First-principles data

single Y atom adsorbed on Rh(110) by transition-state theory on RPBE with PBEsol's prefactor (remark: the same calculation in r2SCAN+rVV10 missed its lab check on barriers; only a scale, as the barrier is under 3 kT) -> rate per path of hopping in the easiest direction (100 °C) 7.2e+10 s⁻¹, rate per path of hopping in the easiest direction (250 °C) 1.6e+11 s⁻¹, rate per path of hopping in the easiest direction (400 °C) 2.4e+11 s⁻¹
face-centered cubic Ag, molybdenum-vacancy complex, in the energetically most favorable arrangement on its migration route by RPBE (remark: a rival form or path lies close; the same calculation in PBEsol missed its lab check) -> lowest principal value of the elastic dipole (positive if it expands the crystal) -2.1 eV, middle principal value of the elastic dipole (positive if it expands the crystal) -1.8 eV, highest principal value of the elastic dipole (positive if it expands the crystal) -1.8 eV
amorphous TiSi2O6, one Ar atom by transition-state theory on rev-vdW-DF2 on r²SCAN+rVV10 geometries (remark: not checked against measurements; a learned potential made the glass; uncertain by an order of magnitude or more; a real film may be far more permeable) -> log10 of the permeability in mol/(m s Pa) (dilute gas, 25 °C, median over 5 cells) -38.5, log10 of the permeability in mol/(m s Pa) (dilute gas, 200 °C, median over 5 cells) -29.5, log10 of the permeability in mol/(m s Pa) (dilute gas, 400 °C, median over 5 cells) -25.0, log10 of the permeability in mol/(m s Pa) (dilute gas, 900 °C, median over 5 cells) -20.4
amorphous SiO2 slab bearing 4.1 OH per square nanometer of surface, band of the Si-O stretch of OH bonded to Si (mixed with the motion of the slab's own bonds; the lower in wavenumber of 2 such; 4 modes per cell) at the reacting site before the step O-H* + Si(nPr)(OMe)3 → O-Si(OMe)3* + C3H8, 1.5 nm² supercell by rev-vdW-DF2 (remark: such values missed their lab check in r2SCAN+rVV10; one small patch, and a learned potential made the glass) -> harmonic wavenumber (intensity-weighted mean) 935 cm-1
Ga2O3 in the amorphous phase, O atom (bonded to 3 Ga; 3.98 Å from the defect) at an O vacancy holding two H (charge 0; as two H on metals; the missing O was bonded to 3 Ga; nearest metals Ga at 1.8 Å, Ga at 1.9 Å, Ga at 2.0 Å, Ga at 2.8 Å and Ga at 3.2 Å) by LAK on r²SCAN geometries (remark: such values missed their lab check; a learned potential made the glass) -> quadrupole coupling C_Q of ¹⁷O 4.05 MHz
cubic Al2Au [Fm-3m, cubic], freestanding 0.85 nm thick membrane with (110) surface orientation, made, number of atomic layers N = 4 by PBEsol + non-self-consistent spin-orbit coupling on rescaled r²SCAN geometries -> density of states at the Fermi level 0.454 states/(eV atom)
a 6-atom Ti cluster on bare CoSi2(111), ending in a Si-Co-Si trilayer, lowest form found, unreacted with the surface by RPBE (remark: the same calculation in r2SCAN+rVV10 missed its lab check; a much lower form may have been missed; a larger cell may hold a lower, longer shape; rests on an intact structure that is metastable against reacting with the surface; the flat form may be barely stable, or a saddle; the heaped form may be barely stable, or a saddle; the flat form isn't level) -> binding energy per atom against isolated adatoms (positive if bound) -1.07 eV, energy to detach one atom as an isolated adatom -0.80 eV, energy per atom relative to the bulk metal -0.12 eV, binding energy per atom against free atoms (positive if bound) 4.94 eV, energy to split into adsorbed clusters of 4 and 2 atoms -0.93 eV
cubic Y2O3, vanadium dopant on an yttrium site, charge -1, spin 3/2, on the Y site with 6 O at a mean 2.28 Å, about S6 symmetry, nucleus: V with 6 O at 2.27 Å, part of the defect and with the most spin by PBEsol on HSE06 geometries -> net spin on the atom (in its Voronoi cell) 2.659 electrons
a-InGaZnO (In:Ga:Zn = 1:1:4), In atom (neighbours O at 2.07, 2.13, 2.15, 2.16 and 2.36 Å; nearest metal Zn at 3.03 Å; 4.94 Å from the defect) at an O vacancy (charge +1; the missing O was bonded to 4 Zn; nearest metals Zn at 1.8 Å, Zn at 2.1 Å, Zn at 3.1 Å, Zn at 3.2 Å and In at 3.4 Å) by HSE06 on r²SCAN geometries (remark: a learned potential made the glass; it may ionize in a larger cell; this form is never the stable one in HSE06) -> net s spin on the atom (in its PAW sphere) 0.004 electrons, net p spin on the atom (in its PAW sphere) 0.001 electrons, net d spin on the atom (in its PAW sphere) 0.000 electrons
cubic Ni3Si [Pm-3m, cubic], vacancy-mediated migration of magnesium, occupying the Ni lattice site, associated with a missing Ni atom by PBEsol on r²SCAN geometries (remark: not checked against measurements) -> solute-vacancy binding energy (positive if they attract) 0.26 eV
hydroxylated α-Al2O3(0001) (15.3 bridging OH/nm²), C atom (in a molecule with no bond to the surface; bonded to 3 H and N; one of 6 alike) of intact adsorbed SiH(NMe2)3, adsorption density 0.73 nm⁻² by HSE06 ΔSCF on r²SCAN+rVV10 geometries (remark: not checked against measurements) -> core-level C 1s binding-energy shift (relative to C bonded to 3 H and N in gaseous SiH(NMe2)3) -1.39 eV
homogeneous gas reaction in which RhH(CO)3 oxidatively adds HBr to afford RhH2Br(CO)3 by PBE0-D3(BJ)//ωB97X-D3(BJ) (remark: the same calculation in ωB97M-V missed its lab check on activation energies) -> activation enthalpy at 298 K (from separated reactants, singlet path) 8.1 kJ/mol